Computed values

| Compound | Symmetry | Case | Functional | Remark | Result |
|---|---|---|---|---|---|
| rhombohedral Sr<sub>6</sub>CdZr(BO<sub>3</sub>)<sub>6</sub> | R-3 | at a temperature of 300 K | DFT (r2SCAN) | - | cubic-to-harmonic force ratio in percent at classical thermal displacements 14; percentage contribution of four-phonon processes to the scattering of heat-carrying phonons 11; percentage of lattice thermal conductivity from wave-like tunnelling 32 |
| monoclinic ScGaAl<sub>2</sub>O<sub>6</sub> | C2/c | at a temperature of 600 K | DFT (r2SCAN) | - | 50% quantile of the κ<sub>L</sub>-weighted phonon frequency distribution 86 cm⁻¹; 90% quantile of the κ<sub>L</sub>-weighted phonon frequency distribution 337 cm⁻¹ |
| orthorhombic VOBr | Pmmn | at a temperature of 600 K | r2SCAN+U+rVV10 | - | κ<sub>L</sub> ∥ a (within one 100 nm grain) 5.1 W m-1 K-1; intragranular κ<sub>lat</sub> along the b axis (grain size 100 nm) 5.3 W m-1 K-1; phonon thermal conductivity in the c direction inside one 100 nm grain 0.40 W m-1 K-1 |
| rhombohedral SnP<sub>2</sub>S<sub>6</sub> | R3 | - | r2SCAN and r2SCAN+rVV10 | signs depend on the cell's orientation | r33 Pockels coefficient 3.17 pm/V; r22 Pockels coefficient -1.83 pm/V; r11 Pockels coefficient -0.11 pm/V; r51 Pockels coefficient 0.05 pm/V; r13 Pockels coefficient -0.05 pm/V; r41 Pockels coefficient 0.02 pm/V |
| tetragonal Cu<sub>2</sub>InBS<sub>4</sub> | I-4 | - | DFT (r2SCAN) | - | largest linear electro-optic coefficient 3.91 pm/V; maximum electro-optic figure of merit n³r 84.0 pm/V; largest n³r divided by the dielectric constant along the field 8.18 pm/V |
| orthorhombic CrUSe<sub>3</sub> | Pnma | - | DFT (r2SCAN) | - | Cr root mean square displacement (1D RMSD) at 298 K 0.094 Å; U root mean square displacement (1D RMSD) at 298 K 0.098 Å; Se root mean square displacement (1D RMSD) at 298 K 0.095 Å |
| orthorhombic K<sub>2</sub>CoSe<sub>2</sub> | Ibam | - | r2SCAN+rVV10 | - | specific isochoric heat capacity c<sub>v</sub> at T = 298 K 0.407 J/(g K) |
| orthorhombic BaY<sub>2</sub>S<sub>4</sub> | Pnma | - | hybrid DFT (HSE06) | - | ε<sub>∞</sub> 5.25; optical refractive index 2.29; birefringence Δn 0.052; optical reflectivity at photon energies below E<sub>g</sub> 0.154; electronic dipole polarizability 25.0 Å³ per formula unit |
| Ruddlesden-Popper Ba<sub>2</sub>SnO<sub>4</sub> | I4/mmm | - | DFT (r2SCAN) | - | mean vibrational wavenumber of the Ba sublattice 107 cm⁻¹; mean vibrational wavenumber of the Sn sublattice 217 cm⁻¹; mean vibrational wavenumber of the O sublattice 355 cm⁻¹ |
| rhombohedral CaBiO<sub>3</sub> | R3 | mobile holes (h⁺) | r2SCAN with spin–orbit coupling | The undoped crystal's own electrons and holes change the coefficient by 10 μV/K or more up to 10¹⁹ per cm³ at 900 K, and the second set's often at heavier doping and lower temperature too. Those values hang on the gap, and on giving electrons and holes the same relaxation time. r2SCAN usually makes a gap too narrow. HSE06 gives these bands a gap of 1.66 eV | peak relaxation-time-normalized power factor at room temperature 27 ×10¹⁰ W/(m K² s); peak relaxation-time-normalized power factor at 600 K 38 ×10¹⁰ W/(m K² s); peak relaxation-time-normalized power factor at 900 K 41 ×10¹⁰ W/(m K² s) |
| orthorhombic Sr<sub>2</sub>CdAs<sub>2</sub> | Cmc2<sub>1</sub> | - | r2SCAN+rVV10 | - | mean on-site interatomic force constant (IFC) for Sr 73 N/m; mean on-site interatomic force constant (IFC) for Cd 79 N/m; mean on-site interatomic force constant (IFC) for As 93 N/m |
| orthorhombic MgNiSnO<sub>4</sub> | Imma | - | r2SCAN+U | - | Mg–O nearest-neighbor distance 1.99 Å; Sn–O nearest-neighbor distance 2.03 Å; Ni–O nearest-neighbor distance 2.09 Å |